First-principles data

formula  method  remark  result
α-FeSi2/CdZnTe2(001) contact  r2SCAN with HSE06 band edges  this method failed a lab check: a barrier's change between two contacts on one III–V crystal; this method failed a lab check: a barrier's change between two nitrides or other such compounds on Si or Ge  Ec − EF at the interface 1.00 eV; EF − Ev at the interface 0.48 eV
TiAl3 on Ge(001)  r2SCAN with HSE06 band edges  this method failed its lab check  Ec − EF at the interface 0.36 eV; EF − Ev at the interface 0.29 eV
TiAl3/GaN(0001) contact  r2SCAN with HSE06 band edges  this method failed its lab check  Ec − EF at the interface 0.19 eV; EF − Ev at the interface 2.97 eV
film of B20 PdGa(111) on hexagonal BN(0001)  r2SCAN+rVV10 with HSE06 band edges  this method failed a lab check: a barrier's change between two metals on one substrate  Ec − EF at the interface 2.58 eV; EF − Ev at the interface 2.94 eV
NiAs on InGaP2(001)  r2SCAN with HSE06 band edges  this method failed a lab check: a barrier's change between two contacts on one III–V crystal; this method failed a lab check: a barrier's change between two nitrides or other such compounds on Si or Ge  Ec − EF at the interface 0.85 eV; EF − Ev at the interface 0.88 eV
Er3Si5/GaP(110) contact  r2SCAN with HSE06 band edges  this method failed a lab check: a barrier's change between two contacts on one III–V crystal; this method failed a lab check: a barrier's change between two nitrides or other such compounds on Si or Ge; 4f levels left out  Ec − EF at the interface 1.12 eV; EF − Ev at the interface 1.12 eV
Pd(001) on GeO2(101) (rutile structure)  r2SCAN+rVV10 with HSE06 band edges  -  Ec − EF at the interface 1.05 eV
HfAl3 on Ge(001)  r2SCAN with HSE06 band edges  this method failed its lab check  Ec − EF at the interface 0.50 eV; EF − Ev at the interface 0.15 eV
Ca on CdZnTe2(110)  r2SCAN with HSE06 band edges  this method failed a lab check: a barrier's change between two contacts on one III–V crystal; this method failed a lab check: a barrier's change between two nitrides or other such compounds on Si or Ge  Ec − EF at the interface 0.11 eV; EF − Ev at the interface 1.36 eV
Zr3Cu4Si2/Si(100) contact  r2SCAN with HSE06 band edges  this method failed its lab check  Ec − EF at the interface 0.08 eV; EF − Ev at the interface 1.03 eV
YIn on GaSb(110)  r2SCAN with HSE06 band edges  this method failed its lab check  Ec − EF at the interface 0.28 eV; EF − Ev at the interface 0.26 eV
W(110) bonded to lithiophosphate-structured Li3PO4(010)  r2SCAN+rVV10 with HSE06 band edges  -  Ec − EF at the interface 3.85 eV